First-principles data

[binary-encounter-Bethe (BEB) theory on G0W0 levels//ωB97X-D3(BJ)] gaseous SnCl3(dmae), name: trichloro(2-dimethylaminoethoxo)tin (remark: not checked against measurements): total electron ionization cross section at 100 eV = 27.7 Å², total electron ionization cross section at 200 eV = 21.8 Å², total electron ionization cross section at 500 eV = 12.6 Å², total electron ionization cross section at 1000 eV = 7.63 Å²